First-principles data

B2GP-PLYP-D3(BJ)//ωB97X-D3(BJ) run on gas-phase dissociative ionization e⁻ + CoCp(CO)(SMe2) → CoCp(SMe2)⁺ + CO + 2 e⁻ (remark: not checked against measurements; a ground state's spin is unsure) finished: thermochemical threshold energy at 0 K = 8.48 eV
rev-vdW-DF2 run on surface reaction Ni(C₂H₅)Cl_ads + H_ads → NiCl_ads + C₂H₆_ads on Al-terminated NiAl(100) finished: Ni-C distance in the transition state (breaking bond) = 2.08 Å, C-H distance in the transition state (forming bond) = 1.60 Å, magnitude of the transition state's imaginary frequency (rigid slab) = 938 cm-1, net Bader charge on the adsorbate in the transition state = -2.07 e, zero-point correction to the forward barrier = 0.01 eV
DFT (r2SCAN) run on amorphous Ga-Zn oxide (Ga:Zn = 1:1), Zn atom (bonded to 4 O; 3.32 Å from the defect) at interstitial H (charge -1; as H on metal; nearest metals Zn at 1.6 Å, Zn at 1.8 Å, Ga at 3.1 Å, Ga at 3.1 Å and Zn at 3.3 Å) (remark: such values missed their lab check; a learned potential made the glass; usually not the lowest form at this charge) finished: quadrupole coupling C_Q of ⁶⁷Zn = -21.4 MHz, field-gradient asymmetry η = 0.54
PBEsol ΔSCF on r2SCAN+rVV10 geometries run on pristine monoclinic HfO₂(001), surface Hf atom (bonded to 6 O, and to Cl of the adsorbate; 1.1 Å below the adsorbate-free surface's top heavy atom) beside intact adsorbed HfCl4, coverage 0.95 per nm² (remark: its lab check passed, but had no case like this; the surface is metastable, as it has a lower form; partly dissociated, with a bond stretched by over 18%; its calibration, in a metal, may not carry over; a bond of the surface opens; less sure for a transition metal in a compound) finished: core-level Hf 4f7/2 binding energy (from the vacuum level of the adsorbate-free surface, calibrated to one measured line) = 21.90 eV
hybrid DFT (HSE06) run on HfZrO4 (Pc), La on Hf's site next to Y on Zr's site, polar orthorhombic phase, Hf and Zr in alternate (001) planes, charge -1, spin 1/2, about C1 symmetry, nucleus: O with 2 Hf at 2.13 to 2.20 Å, 1 Zr at 2.27 Å and 1 O at 2.28 Å, with the most spin (remark: this charge is never the stable one; the defect's images may have set the spin's place) finished: net p spin on the atom (in its PAW sphere) = 0.466 electrons
PBEsol ΔSCF on HSE06 geometries run on bilayer of a-Al₂O₃ on top of a-In₃GaZn₂O₈, added F atom (bonded to 3 In at 2.20 to 2.27 Å; 6.8 Å into the amorphous In3GaZn2O8 from the other interface) at an O vacancy with added 2 F (charge 0; 6.6 Å into the amorphous In3GaZn2O8 from the interface) in a stack (remark: atoms' shifts narrowly missed their lab check; one small model of the interface; includes a wider rearrangement of the stack) finished: core-level F 1s binding energy (from the valence band maximum of amorphous In3GaZn2O8, calibrated to one measured line) = 683.30 eV
r2SCAN ΔSCF on r2SCAN+rVV10 geometries run on clean AlN(10-10) slab, C atom (bonded to 2 H, C and Al; one of 2 alike) of intact adsorbed AlEt3, coverage 1.08 per nm² (remark: not checked against measurements; partly dissociated, with a bond stretched by over 18%; at best metastable, as a reacted form is lower) finished: core-level C 1s binding-energy shift (relative to C bonded to 2 H, C and Al in gaseous AlEt3) = -0.78 eV, initial-state part of the C 1s shift (relative to C bonded to 2 H, C and Al in gaseous AlEt3) = 0.42 eV, final-state (screening) part of the C 1s shift (relative to C bonded to 2 H, C and Al in gaseous AlEt3) = -1.20 eV
ωB97X-D3(BJ) run on post-reactive complex for Rh(CH₂CHCH₂)₃ + Si₂Cl₆ → Rh(CH₂CHCH₂)₂(SiCl₃) + SiCl₃CH₂CHCH₂ (silylation, gas phase), singlet finished: Rh-C distance (bond that the reaction breaks) = 2.23 Å, Rh-C Mayer bond order (bond that the reaction breaks) = 1.06, Si-Si distance (bond that the reaction breaks) = 5.06 Å, Si-Si Mayer bond order (bond that the reaction breaks) = 0.00, Rh-Si distance (bond that the reaction forms) = 2.30 Å, Rh-Si Mayer bond order (bond that the reaction forms) = 0.86
DFT (r2SCAN) run on bixbyite In₂O₃ (#206), Ga–N complex (Ga_In–N_O), charge +1, on the In site with 6 O at 2.13 to 2.23 Å (remark: such values missed their lab check) finished: initial-state O 1s binding-energy shift from the perfect crystal (one atom 3.9 Å from the defect's centre) = 0.26 eV, initial-state O 1s binding-energy shift from the perfect crystal (one atom 4.3 Å from the defect's centre) = 0.59 eV, initial-state O 1s binding-energy shift from the perfect crystal (one atom 4.5 Å from the defect's centre) = 0.53 eV
r2SCAN+rVV10//rev-vdW-DF2 run on the reaction HCN* → CH* + N* on Si-terminated TaSi2(10-12) precovered with 7.9 Si per nm², 1.53 nm² cell (remark: not checked against measurements; the surface itself rearranges) finished: reaction energy (each species adsorbed separately) = -1.08 eV
ωB97M-V/SMD//B3LYP-D4 run on the aqueous oxidation of the Si-Si bond of SiH2F-SiH3 (a cluster model of silicon) by H2O2 with NH3, 3 further explicit waters, etchant at 1 mol/L, its parts already together, multistep oxidation (remark: this method missed its lab check) finished: electronic energy of the reactant complex relative to the separated reactants = -30.6 kJ/mol, electronic energy of the first transition state relative to the separated reactants (Si-O forms and 2 H transfers) = -15.9 kJ/mol, electronic energy of the intermediate relative to the separated reactants (adduct) = -67.3 kJ/mol, electronic energy of the second transition state relative to the separated reactants (Si-O forms, Si-Si breaks, O-O breaks and H transfer) = -28.5 kJ/mol, electronic energy of the product complex relative to the separated reactants = -603.0 kJ/mol
r2SCAN+rVV10//rev-vdW-DF2 run on CH₃O on the (0001) surface of ruthenium precovered with 11.8 fluorine atoms per nm², 1.02 nm² cell (remark: the same calculation in rev-vdW-DF2 missed its lab check on clean surfaces) finished: formation energy (against CH4(g), H2O(g) and H2(g)) = 0.56 eV, change in adsorption energy from the clean surface (positive if weaker) = 0.24 eV
DFT (PBEsol) run on a 5-atom Mn cluster on Ti(0001), lowest flat-lying form (remark: the program warned about an electronic state; the slab's magnetism may be an artefact) finished: shortest Mn-Mn distance within the cluster = 2.42 Å, shortest distance to a surface Ti atom = 2.33 Å, net Hirshfeld spin moment on the cluster = 0.0 μB, adhesion energy against the free cluster frozen in this shape (positive if bound) = 13.54 eV
harmonic transition-state theory on rev-vdW-DF2 run on SiH₃Cl* → SiH₂Cl* + H* on Si/Ti-terminated Ti₅Si₃(0001) (remark: this method missed its lab check on barriers; the program warned about an electronic state; the saddle has no imaginary mode on a rigid slab; the barrier may be too low, as DFT didn't follow the whole path; it probably has a faster way to split) finished: log10 of the forward rate constant in s⁻¹ (200 °C) = 9.7, log10 of the forward rate constant in s⁻¹ (300 °C) = 10.3, log10 of the forward rate constant in s⁻¹ (400 °C) = 10.6, log10 of the backward rate constant in s⁻¹ (300 °C, per site at unit coverages) = 0.7
r2SCAN+rVV10 run on polar orthorhombic (Pca21) ZrO2 with Lu on 6.25% of the cation sites and compensating vacancies on 1.56% of the O sites, (111) film at 0% biaxial strain, one quasi-random Zr30Lu2O63 cell, uniform polarization reversal with oxygen crossing the cation planes, through Pbcm finished: volume per cation site (at the transition state) = 33.56 Å³, computed band gap (at the transition state) = 3.6 eV
ωB97M-V/SMD//B3LYP-D4 with 12 explicit outer waters run on aqueous-phase conversion of [Fe(C₁₀H₁₂N₂O₈)(H₂O)]⁻ to [Fe(C₁₀H₁₂N₂O₈)(OH)]²⁻ with release of H⁺, ligand, in any protonation state: ethylenediaminetetraacetate (remark: this method missed its lab check; the method's mean absolute error on like measurements is 1.6 log units) finished: pKa at 25 °C = 10.6, standard Gibbs energy of reaction at 25 °C = 60.5 kJ/mol
r2SCAN-D4/SMD//B3LYP-D4 run on SiON wet-etch step in which H₂PO₄⁻ cleaves the Si-O bond of the model cluster Si(NH₂)₂(OH)-OSiH₃ in water, 3 further explicit waters, etchant at 1 mol/L, associative path (remark: this method missed its lab check) finished: Gibbs energy of the reactant complex relative to the separated reactants (25 °C) = -0.4 kJ/mol, Gibbs energy of the first transition state relative to the separated reactants (Si-O forms and H transfer, 25 °C) = 24.1 kJ/mol, Gibbs energy of the intermediate relative to the separated reactants (adduct, 25 °C) = -33.6 kJ/mol, Gibbs energy of the second transition state relative to the separated reactants (Si-O breaks and H transfer, 25 °C) = 25.0 kJ/mol, Gibbs energy of the product complex relative to the separated reactants (25 °C) = 3.2 kJ/mol
DFT (r2SCAN) run on indium zinc oxide (amorphous, 1 In per 3 Zn), O atom (bonded to 1 In and 3 Zn at 1.91 to 2.22 Å), defect-free, quenched sample 6 (remark: such values missed their lab check; a learned potential made the glass) finished: quadrupole coupling C_Q of ¹⁷O = -2.59 MHz, field-gradient asymmetry η = 0.73
PBE0-D3(BJ)//ωB97X-D3(BJ) run on exchange reaction VCl₄(g) + AlH(CH₃)₂(g) → VHCl₃(g) + Al(CH₃)₂Cl(g) (remark: not checked against measurements) finished: reaction enthalpy at 298 K = -37.4 kJ/mol
collision-limit rate theory on r2SCAN-D4//ωB97X-D3(BJ) run on protolytic elimination of HCl from Ni(OH)Cl + H₂O to form Ni(OH)₂ in the gas phase (remark: the same calculation in ωB97M-V missed its lab check on rates; no saddle was found, and the real rate may be far lower) finished: log10 of an upper bound on the rate constant in cm³ molecule⁻¹ s⁻¹ (100 °C, high-pressure limit) = -20.4, log10 of an upper bound on the rate constant in cm³ molecule⁻¹ s⁻¹ (200 °C, high-pressure limit) = -18.1, log10 of an upper bound on the rate constant in cm³ molecule⁻¹ s⁻¹ (300 °C, high-pressure limit) = -16.6, log10 of an upper bound on the rate constant in cm³ molecule⁻¹ s⁻¹ (400 °C, high-pressure limit) = -15.6
r2SCAN+rVV10 run on T-phase (P42/nmc) ZrO₂ (112) film with 8 layers of metal ions and vacuum on both sides, indexed on a 3.6 × 3.6 × 5.2 Å cell, with 2 × (O replaced by 2 F) on each face per 37 Å² cell (remark: not checked against measurements; the bare film is only metastable; it may have no barrier to the lower form; only metastable) finished: energy change from the bare film (per O replaced by 2 F, taking up HF and giving off H2O, negative if favorable) = -2.729 eV, change in ionisation energy from the bare film (from the bulk band edge, mean of both faces) = 2.36 eV
LAK on r2SCAN geometries run on gallium zinc oxide (amorphous, 1 Ga per 5 Zn), Zn atom (bonded to 5 O; 3.17 Å from the defect) at an O vacancy with one H 2.4 Å away (charge -1; as H on metal; the missing O was bonded to 4 Zn; the metals nearest to the vacant site are Zn at 1.6 Å, Zn at 1.6 Å, Zn at 1.8 Å, Zn at 2.3 Å and Zn at 3.2 Å) (remark: such values missed their lab check; a learned potential made the glass; the structure isn't a minimum in HSE06; it may ionize in a larger cell; metals trap two of the electrons, and in HSE06 such forms are almost never as stable as charge +1) finished: quadrupole coupling C_Q of ⁶⁷Zn = -9.5 MHz
DFT (r2SCAN) run on amorphous In-Ga oxide (In:Ga = 1:5), O atom (bonded to 3 Ga; 3.03 Å from the defect) at an O vacancy with one H 2.2 Å away (charge -1; as H on metal; the missing O was bonded to 3 Ga; the metals nearest to the vacant site are Ga at 1.5 Å, Ga at 1.6 Å, Ga at 2.2 Å, In at 3.2 Å and Ga at 3.4 Å) (remark: not checked against measurements; a learned potential made the glass; metals trap two of the electrons, and in HSE06 such forms are almost never as stable as charge +1; without the cell's charged background, about 0.2 eV higher per unit of positive charge; with the core hole its sign may differ) finished: initial-state O 1s binding-energy shift (relative to its element's mean in the defect-free film) = -0.22 eV, initial-state O 1s binding-energy shift (relative to the same atom without the defect) = -0.06 eV
LAK on r2SCAN geometries run on indium gallium oxide (amorphous, 2 In per 1 Ga), Ga atom (bonded to 5 O; 2.95 Å from the defect) at interstitial H (charge -1; as a hydroxyl; nearest metals In at 2.4 Å, In at 2.5 Å, In at 2.5 Å, In at 2.6 Å and Ga at 3.0 Å) (remark: such values missed their lab check; a learned potential made the glass; metals trap two of the electrons, and in HSE06 such forms are almost never as stable as charge +1; includes a lasting rearrangement of the glass) finished: quadrupole coupling C_Q of ⁷¹Ga = 11.4 MHz